We ran derived from diffusion Monte Carlo on cohesion (with LDA's fixed nodes) and from the RPA on formation and cohesion (on r²SCAN's orbitals) on trigonal AlSiCN (P3m1, No. 156) and found that its shortfall of the RPA's cohesive energy is 0.27 eV per atom.

We ran r²SCAN+rVV10 on hexagonal molybdenum dioxide (MoO<sub>2</sub>) (P6<sub>3</sub>/mmc, No. 194) and found that its magnetic moment is 0.00 μB per atom.

We ran r²SCAN+rVV10 on hexagonal Ca<sub>2</sub>ZrO<sub>3</sub> (calcium zirconium oxide) (P6<sub>3</sub>/mmc, No. 194) and found that its density is 4.75 g/cm³, its energy above competing phases is 69 meV/atom and its cohesive energy is 6.27 eV/atom.

We ran the relaxation of a second structure type (r²SCAN) on tetragonal MgCuAs (magnesium copper arsenide) (P4/nmm, No. 129) and found that its calculated change of the functional's gap to the half-Heusler form is -0.12 eV and its change of volume to the half-Heusler form is 2.8 %.

When Sr5PtC2S2 (Cm) is calculated with r2SCAN meta-GGA, the volume is 28.3 Å³ per atom.

We ran r²SCAN+U on Ba2NiSeO6 (R-3m) and found that its bulk modulus is 116 GPa.

When Ta4SnAs5 (Cm) is calculated with r²SCAN+rVV10, the volume is 18.0 Å³ per atom.

When orthorhombic Ir2BiO7 (No. 74) is calculated with r²SCAN+rVV10, the density is 8.96 g/cm³, the energy above competing phases is 71 meV/atom, the cohesive energy is 4.66 eV/atom and the states at Fermi level is 0.32 per eV per atom.

We ran r2SCAN meta-GGA on monoclinic YGaMoO<sub>6</sub> (yttrium gallium molybdenum oxide) (P2<sub>1</sub>/c, No. 14) and found that its formation energy is -2.64 eV per atom.

As measured, AuCsBr3 (distorted perovskite, I4/mmm) has an optical gap of 1.6 eV (optical reflectivity). We ran HSE06 hybrid DFT on tetragonal AuCsBr3 (No. 140) and found that its calculated band gap is 0.00 eV.

When Hf2Ni6Ga5 (Pm-3) is calculated with r2SCAN meta-GGA, the shear modulus is 80 GPa and the Young's modulus is 208 GPa.

When tetragonal Sc-Ti-Co-Pd compound ScTi<sub>4</sub>CoPd<sub>14</sub> (P4/mmm, No. 123) is calculated with DFT (PBEsol), the volume is 14.4 Å³ per atom.

When RhSCl (R-3m) is calculated with r2SCAN meta-GGA, the formation energy is -0.77 eV per atom.

We ran r²SCAN+rVV10 on BiCrBPTe6 (R3) and found that its largest atomic moment is 3.10 μB, its magnetisation is 0.12 T and its lead of parallel spins over the best other order is 6 meV per magnetic atom.

We ran r2SCAN meta-GGA on cubic WMn<sub>3</sub>C (tungsten manganese carbide) (Pm-3m, No. 221) and found that its formation energy is 0.18 eV per atom.

When trigonal Gd<sub>3</sub>In<sub>5</sub>O<sub>12</sub> (gadolinium indium oxide) (P31m, No. 157) is calculated with r2SCAN meta-GGA, the formation energy is -2.53 eV per atom.

When Zr2VMo5N3 (P4/mmm) is calculated with r2SCAN meta-GGA, the shear modulus is 139 GPa and the Young's modulus is 354 GPa.

When SrZnSb3 (C2/m) is calculated with r²SCAN+rVV10, the formation energy is -0.55 eV per atom.

When the (101) face of orthorhombic BaCaNi<sub>3</sub>Ge<sub>2</sub> (barium calcium nickel germanide) (Pmma, No. 51) (without spin polarization) is calculated with r2SCAN meta-GGA, the surface energy is 0.97 J/m².

When cubic Hf-Co-Pd-Sn compound HfCoPdSn (F-43m, No. 216) is calculated with r²SCAN+rVV10, the formation energy is -0.49 eV per atom.

We ran r²SCANh on Ra3SrV2W2O12 (R-3) and found that its largest atomic moment is 1.96 μB, its magnetisation is 0.00 T and its lead of parallel spins over the best other order is -98 meV per magnetic atom.

When rhombohedral Mg-In-Ga compound MgIn<sub>2</sub>Ga (R-3m, No. 166) is calculated with r2SCAN meta-GGA, the volume is 25.3 Å³ per atom.

We ran r2SCAN meta-GGA on MnScN2 (P4/mmm) and found that its largest atomic moment is 3.53 μB, its magnetisation is 0.00 T, its size of the spin polarisation at Fermi level is 0.00 % and its lead of parallel spins over the best other order is -38 meV per magnetic atom.

We ran r²SCANh on tetragonal Zn<sub>4</sub>SbSe<sub>2</sub>Br (I-42m, No. 121) and found that its formation energy is -0.65 eV per atom.

We ran r2SCAN meta-GGA on monoclinic Ca<sub>3</sub>RuO<sub>5</sub> (calcium ruthenium oxide) (P2<sub>1</sub>, No. 4) and found that its density is 4.26 g/cm³, its energy above competing phases is 51 meV/atom and its cohesive energy is 5.50 eV/atom.

We ran r2SCAN meta-GGA on cubic Sc-Co-Ni compound ScCoNi<sub>4</sub> (F-43m, No. 216) and found that its density is 7.63 g/cm³, its energy above competing phases is 64 meV/atom, its cohesive energy is 4.77 eV/atom and its states at Fermi level is 0.78 per eV per atom.

When triclinic Cu-Ag-Bi compound CuAgBi (P1, No. 1) is calculated with r²SCAN+rVV10, the magnetic moment is 0.00 μB per atom.

We ran HSE06 hybrid DFT on orthorhombic In<sub>2</sub>RuO<sub>6</sub> (indium ruthenium oxide) (P2<sub>1</sub>2<sub>1</sub>2<sub>1</sub>, No. 19) and found that its magnetic moment is 0.00 μB per atom.

We ran r²SCAN+rVV10 on α-KNO3 (Pnma) and found that its magnetic moment is 0.00 μB per atom.

We ran r2SCAN meta-GGA on a (100)-oriented cubic NaBaGeTaO<sub>6</sub> surface (F-43m, No. 216) (remark: may be polar) and found that its surface energy is 1.16 J/m².

We ran r²SCAN+U on orthorhombic SnIn<sub>3</sub>Fe<sub>3</sub>CoO<sub>12</sub> (Cmc2<sub>1</sub>, No. 36) and found that its formation energy is -1.77 eV per atom.

We ran r2SCAN meta-GGA on orthorhombic Mo<sub>3</sub>N<sub>4</sub> (molybdenum nitride) (Cmcm, No. 63) and found that its calculated band gap is 0.00 eV.